## CrSe in P4/nmm
PBEsol results
formation energy: -0.30 eV per atom

## cubic perovskite YbCsF3
r2SCAN+rVV10 results
formation energy: -3.65 eV per atom

## ScCrO2(OH)2 in Fdd2
HSE06 results
net magnetic moment: 0.00 μB per atom

## Na2RuO4 in Fd-3m
r2SCAN results
net magnetic moment: 0.00 μB per atom

## YRuGe in P-62m
r2SCAN results
net magnetic moment: 0.00 μB per atom

## L12 Mn3Ir in Pm-3m
r2SCAN results
density: 10.66 g/cm³
energy above competing phases: -57 meV/atom
cohesive energy: 4.57 eV/atom
states at Fermi level: 0.37 per eV per atom
measured: density 11070 kg/m³ (L12 (AuCu3 type))

## Ti2Tm2O5Te2 in #139
r2SCAN+rVV10 results
shear modulus: 35 GPa
Young's modulus: 88 GPa

## AlLiTe2 in #115
HSEsol results
computed least direct gap: 2.38 eV
density: 4.15 g/cm³

## Mn3BaO4 in #40
r2SCAN+U results
density: 4.92 g/cm³
energy above competing phases: 97 meV/atom

## K2NaAlH5 in Cm
r2SCAN results
net magnetic moment: 0.00 μB per atom

## CmHfTa3C5 in #186
r2SCAN results
density: 13.97 g/cm³
energy above competing phases: -10 meV/atom
cohesive energy: 7.92 eV/atom
states at Fermi level: 0.21 per eV per atom

## SbAs3S6 in #1
r2SCAN+D4 results
net magnetic moment: 0.00 μB per atom

## PHF2 in #36
r2SCAN+rVV10 results
formation energy: -1.54 eV per atom

## TlRb2CsSe2 in #31
r2SCAN+rVV10 results
formation energy: -1.09 eV per atom

## CaMgBiI in P-3m1
r2SCAN+rVV10 results
computed excess of a free layer's least direct gap over its band gap: 0.33 eV
depth of a free layer's highest filled level below the vacuum's: 5.11 eV
step in the vacuum level across a free layer: 0.00 eV
computed excess of a free layer's band gap over the crystal's: 0.02 eV
net moment of a free layer: 0 μB per nm²

## Be4MgS5 in #82, compare: mixture
PBE results
volume in PBE: 15.97 Å³ per atom
formation energy in PBE: -1.102 eV per atom

## AlPO4 in #9
PBE results
net magnetic moment: 0.00 μB per atom

## Be3Ba2O5 in #150
r2SCAN results
volume: 13.7 Å³ per atom

## V3MgO6 in #1, transition: Curie
r2SCAN+U fit to orders, Monte Carlo results
Curie temperature by the fit to orders: 146 K

## NbMnCsSe4 in #82
r2SCAN results
density: 4.17 g/cm³
energy above competing phases: 28 meV/atom
cohesive energy: 4.00 eV/atom

## VTaHf2O6 in #2
PBE results
formation energy: -2.68 eV per atom

## FeRbO2 in #122
HSE06 results
formation energy: -1.75 eV per atom

## Y2MgGe2 in Immm
r2SCAN results
remark: the magnetic order is undecided
net magnetic moment: 0.17 μB per atom

## Nb3CuS6 in #156
r2SCAN results
largest atomic moment: 0.45 μB
magnetisation: 0.05 T
size of the spin polarisation at Fermi level: 35 %
lead of parallel spins over the best other order: 0.0 meV per magnetic atom

## KSi2N3 in #36
HSE06 results
computed least direct gap: 5.49 eV

## Mn5Li4O9 in #1
r2SCAN results
net magnetic moment: 1.17 μB per atom

## LuCs3Cl6 in #87
r2SCAN+rVV10 results
volume: 36.5 Å³ per atom

## ordered Cs0.75K0.25Pb in #118
r2SCAN results
volume: 51.8 Å³ per atom

## TiF2 in #225
a test of r2SCAN+U's magnetic order (no splitting calculated) results
mean altermagnetic splitting in HSE06: 0.000 eV

## Zn4Au3Ir in #139
r2SCAN results
net magnetic moment: 0.00 μB per atom

## AgErSe2 in R-3m
r2SCAN+rVV10 results
formation energy: -1.38 eV per atom

## PaO2F in #166
DD-r2SCANH with spin-orbit coupling results
excess of the least direct gap over the band gap by DD-r2SCANH: 0.17 eV